First-principles data

compound  symmetry  system  functional  surface energy per unit area [J m⁻²]
Sr8N4O  F-43m  (001) surface, 10.8 Å film  GGA-PBEsol  0.45